According to DD-PBE0, the N2 interstitial in amorphous InGaZnO4 with a low mass density of 4.75 g cm⁻³ (at a site beside a void where it rests at charge 0 as an N2 molecule, with N bonded to Zn at 2.35 Å, and N bonded to no metal, Fermi level at the conduction band minimum, against N2 gas) (remark: a learned potential made the glass; not checked against measurements; without dispersion; one site in one model) has an E_f (q = 0) of -0.10 eV.

According to r2SCAN+rVV10//rev-vdW-DF2, Mo(NH2)F3 adsorbed on Mo/N-terminated β-Mo2N(001) (remark: the same calculation in rev-vdW-DF2 missed its lab check; may include the slab's own magnetism) has a formation energy w.r.t. Mo(s) + HF(g) + NH3(g) + H2(g) of -5.83 eV.

According to r2SCAN+rVV10//rev-vdW-DF2, CH2C(O)CHCHCH adsorbed on the Mo(110) surface (remark: the same calculation in rev-vdW-DF2 missed its lab check) has an E_f [CH4(g)/H2O(g)/H2(g) reference] of 3.03 eV.

According to RPBE//rev-vdW-DF2, MeCp adsorbed on Rh(211) (remark: the same calculation in rev-vdW-DF2 missed its lab check) has a ΔE_form (ref. CH4(g) and H2(g)) of 5.96 eV.

At the optB88-vdW//rev-vdW-DF2 level, CH3C(CH3)NCCH3/CoSi2(111) (Si-terminated) (remark: the same calculation in rev-vdW-DF2 missed its lab check) shows an E_f [CH4(g)/NH3(g)/H2(g) reference] of 4.12 eV.

At the r2SCAN level, an interstitial N2 molecule in 2:1:3 amorphous In-Ga-Zn oxide (ratio In:Ga:Zn) (at a site beside a void where it rests at charge 0 as an N2 molecule, with N bonded to no metal, and N bonded to Zn at 2.48 Å, Fermi level at the conduction band minimum, against N2 gas) (remark: a learned potential made the glass; not checked against measurements; without dispersion; one site in one model) shows an E_f (q = 0) of 1.15 eV.

At the optB88-vdW//rev-vdW-DF2 level, Ni(Me-amd) adsorbed on Al/Ni-terminated NiAl(110) precovered with 5.3 Al(CH3) per nm² (0.94 nm² cell, Me-amd: N,N'-dimethylacetamidinate) (remark: the same calculation in rev-vdW-DF2 missed its lab check on clean surfaces; an adsorbed state may be short-lived) shows a formation energy w.r.t. Ni(s) + CH4(g) + NH3(g) + H2(g) of 4.05 eV and a change in E_ads with respect to the pristine surface (positive = less strongly bound) of 0.38 eV.

At the RPBE//rev-vdW-DF2 level, CHOH adsorbed on Al/Ir-terminated IrAl(110) (remark: the same calculation in rev-vdW-DF2 missed its lab check) shows an E_f [CH4(g)/H2O(g)/H2(g) reference] of 1.62 eV.

At the rev-vdW-DF2 level, ScCpCl adsorbed on Al/Sc-terminated Al3Sc(111) (remark: this method missed its lab check) shows a formation energy w.r.t. Sc(s) + CH4(g) + HCl(g) + H2(g) of 1.11 eV.

At the HSE06 level, one added water molecule (whole or as two hydroxyls) in amorphous In-Ga-Zn oxide (In:Ga:Zn = 3:2:1) (at a site beside a void where it rests at charge 0 as two hydroxyls, with O bonded to Ga at 1.98 Å, In at 2.23 Å, In at 2.44 Å, and O bonded to Ga at 1.97 Å, In at 2.18 Å, Fermi level at the conduction band minimum, against water vapour) (remark: a learned potential made the glass; not checked against measurements, and a related check on crystals missed; without dispersion; one site in one model) shows an E_f (q = 0) of -1.02 eV.

According to HSE06 (relaxed in HSE06), substitutional F on the O site in amorphous In-Zn-O (In:Zn = 1:3) (at an O site originally bonded to Zn at 1.92 Å, Zn at 2.15 Å, In at 2.17 Å, In at 2.43 Å, Fermi level at the conduction band minimum, against ½F2 and ½O2) (remark: a learned potential made the glass; not checked against measurements; one site in one model) has an E_f (q = +1) of -1.24 eV.

According to HISS, a near-interface O vacancy in interface model 2 of SiO2 on Si(001) (1.4 Å into the amorphous SiO2 from interface 1, at a site bonded to 2 Si, Fermi level at the VBM of Si, against O2 molecules) (remark: one site in one model; not checked against measurements) has an E_f (q = 0) of 5.25 eV.

At the r2SCAN level, a peroxo defect of charge +2 arising from hole self-trapping in noncrystalline In-Ga oxide (In:Ga molar ratio 3:1) (on atoms within a few Å of an O site at the top of the valence band, originally bonded to In at 2.05 Å, In at 2.14 Å, In at 2.19 Å, Fermi level at the conduction band minimum, against the perfect film) (remark: a learned potential made the glass; not checked against measurements, and a related check on crystals missed; one site in one model) shows an E_f (q = +2) of 1.87 eV.

At the optB88-vdW//rev-vdW-DF2 level, Mo(C6H6) on the Si-precovered (9.7 atoms nm⁻²), Si-terminated tetragonal MoSi2(112) surface (1.24 nm² cell) (remark: the same calculation in rev-vdW-DF2 missed its lab check on clean surfaces; the surface itself rearranges; the layer rearranges into a lower form than its reference; the layer has a lower arrangement that the search missed) shows a formation energy, ΔE_form, using solid Mo, CH4 gas and H2 gas as references of 4.53 eV and a change in E_ads with respect to the pristine surface (positive = less strongly bound) of 0.00 eV.

At the r2SCAN+rVV10//rev-vdW-DF2 level, TiNCl adsorbed on N/Ti-terminated TiN(100) (remark: the same calculation in rev-vdW-DF2 missed its lab check) shows a formation energy w.r.t. Ti(s) + HCl(g) + NH3(g) + H2(g) of -2.05 eV.

At the RPBE//rev-vdW-DF2 level, SiClF2 adsorbed on Si-terminated C54-TiSi2(111) (remark: the same calculation in rev-vdW-DF2 missed its lab check) shows an energy of formation from HF(g), SiH4(g), HCl(g) and H2(g) of -3.01 eV.

According to optB88-vdW//rev-vdW-DF2, Mo(OH)Cl4/Mo3Si(110) (Si-terminated) (remark: the same calculation in rev-vdW-DF2 missed its lab check) has a formation energy w.r.t. Mo(s) + HCl(g) + H2O(g) + H2(g) of -4.67 eV.

At the HISS level, an O vacancy near the interface of SiO2 on 4H-SiC(11-20) (2.0 Å into the amorphous SiO2 from interface 1, at a site bonded to 2 Si, Fermi level at the VBM of 4H-SiC, against O2 molecules) (remark: one site in one model; the carrier is trapped on other atoms nearby; not checked against measurements) shows an E_f (q = -1) of 9.50 eV.

According to RPBE//rev-vdW-DF2, Hf(NH3)Br3 adsorbed on HfN(100) exposing both Hf and N atoms (remark: the same calculation in rev-vdW-DF2 missed its lab check; the program warned about an electronic state) has a formation energy w.r.t. Hf(s) + HBr(g) + NH3(g) + H2(g) of -6.15 eV.

According to optB88-vdW//rev-vdW-DF2, HCO/TaSi2(10-12) (Si-terminated) (remark: the same calculation in rev-vdW-DF2 missed its lab check) has an E_f [CH4(g)/H2O(g)/H2(g) reference] of 1.05 eV.

According to optB88-vdW//rev-vdW-DF2, incoming O atom adsorbed on Ir(111) with 2.9 CH2CHCH2 per nm² already on the surface (1.03 nm² cell) (remark: the same calculation in rev-vdW-DF2 missed its lab check on clean surfaces) has a ΔE_form (ref. H2O(g) and H2(g)) of 0.30 eV and a change in E_ads with respect to the pristine surface (positive = less strongly bound) of -0.10 eV.

According to HSE06 (relaxed in HSE06), nitrogen substituting for oxygen in amorphous In2O3 (at an O site originally bonded to In at 2.12 Å, In at 2.13 Å, In at 2.26 Å, In at 2.36 Å, Fermi level at the conduction band minimum, against ½N2 and ½O2) (remark: a learned potential made the glass; not checked against measurements, and a related check on crystals missed; one site in one model) has an E_f (q = +1) of 5.19 eV and an E_f (q = -1) of 4.19 eV.

According to HSE06, O-vacancy defect near the interface of an amorphous SiO2 film on amorphous InGaZnO4 (2.2 Å into the amorphous InGaZnO4 from interface 2, at a site bonded to 1 Ga + 2 Zn, Fermi level at the VBM of amorphous InGaZnO4, against O2 molecules) (remark: one site in one model; the defect moves or rebonds away from this site; not converged with the cell's size; an unsure charge correction; a lower structure may be missing; not checked against measurements) has an E_f (q = +2) of -1.82 eV.

According to r2SCAN+rVV10//rev-vdW-DF2, CHCO adsorbed on the Ru(10-11) surface (remark: the same calculation in rev-vdW-DF2 missed its lab check) has an E_f [CH4(g)/H2O(g)/H2(g) reference] of 1.87 eV.

At the HSE06 level, an O vacancy near the interface of HfO2 on Si(001) (1.0 Å into the amorphous HfO2 from interface 2, the lower (001) face of Si against HfO2, at a site bonded to 1 Hf + 1 Si, Fermi level at the VBM of Si, against O2 molecules) (remark: one site in one model; a lower structure may be missing; not checked against measurements) shows an E_f (q = +2) of 5.08 eV.

According to r2SCAN, an O vacancy near the interface of SiO2 on the polar faces of GaN (4.1 Å into the amorphous SiO2 from interface 2, the N face, (000-1), of GaN against SiO2, at a site bonded to 2 Si, Fermi level at the VBM of GaN, against O2 molecules) (remark: one site in one model; not checked against measurements) has an E_f (q = +2) of 4.45 eV, an E_f (q = +1) of 4.83 eV and an E_f (q = 0) of 5.17 eV.

At the HISS level, interstitial H in the near-interface region of a pseudomorphic Al0.25Ga0.75N/GaN(0001) heterostructure (2.7 Å into the GaN from interface 1, the Ga face, (0001), of GaN against Al0.25Ga0.75N, bonded to 1 Ga + 1 N at charge +1, bonded to 3 Ga at charge -1, Fermi level at the VBM of GaN, against H2 molecules) (remark: one site in one model; not checked against measurements) shows an E_f (q = +1) of -1.13 eV, an E_f (q = 0) of 3.13 eV and an E_f (q = -1) of 5.55 eV.

According to r2SCAN+rVV10//rev-vdW-DF2, atomic Si adsorbed on Ni/Si-terminated NiSi(111) precovered with 2.6 Si per nm² (1.54 nm² cell) (remark: the same calculation in rev-vdW-DF2 missed its lab check on clean surfaces) has a ΔE_form (ref. SiH4(g) and H2(g)) of 0.35 eV.

At the r2SCAN+rVV10//rev-vdW-DF2 level, Cu(CH3CH(CH3)NC(CH3)NC(CH3)CH3) adsorbed on Cu(111) (remark: the same calculation in rev-vdW-DF2 missed its lab check) shows a formation energy w.r.t. Cu(s) + CH4(g) + NH3(g) + H2(g) of 7.65 eV.

According to HSE06, N on O's site in amorphous In-Ga oxide (In:Ga = 2:1) (at an O site originally bonded to Ga at 1.81 Å, In at 2.14 Å, In at 2.28 Å, Fermi level at the conduction band minimum, against ½N2 and ½O2) (remark: a learned potential made the glass; not checked against measurements, and a related check on crystals missed; a single hole may be bound too weakly; one site in one model) has an E_f (q = 0) of 4.40 eV.

At the DD-PBE0 level, substitutional N on the O site in amorphous In-Zn-O (In:Zn = 1:2) (at an O site originally bonded to Zn at 1.86 Å, Zn at 1.90 Å, Zn at 1.90 Å, Fermi level at the conduction band minimum, against ½N2 and ½O2) (remark: a learned potential made the glass; not checked against measurements, and a related check on crystals missed; a single hole may be bound too weakly; one site in one model) shows an E_f (q = 0) of 4.52 eV.

According to DD-PBE0, a peroxo defect of charge +2 arising from hole self-trapping in noncrystalline In-Zn oxide (In:Zn molar ratio 5:1) (on atoms within a few Å of an O site at the top of the valence band, originally bonded to Zn at 1.90 Å, In at 2.09 Å, In at 2.22 Å, Fermi level at the conduction band minimum, against the perfect film) (remark: a learned potential made the glass; not checked against measurements, and a related check on crystals missed; one site in one model) has an E_f (q = +2) of 2.36 eV.